Computed values

Crystal & Symmetry & Method & Average nearest-neighbor distance for chlorine atoms [Å] & Average nearest-neighbor distance for bromine atoms [Å] \\
\hline
K2HgBr3Cl & Cm & r²SCAN & 2.472 & 2.883 \\